Computed values

hydrophilite (CaCl₂)
functional: GW (G0W0@PBE)
calculated Eg: 8.57 eV
measured: band gap 10.5 eV (single crystal, XPS and quantum yield)

trigonal Si5 Sn7 (P3m1, trigonal), uniaxial strain ε = +1.2% along [112̄0]
functional: PBEsol
E_strained − E_unstrained: 0.713 meV/atom
uniaxial normal stress (compression negative): 0.667 GPa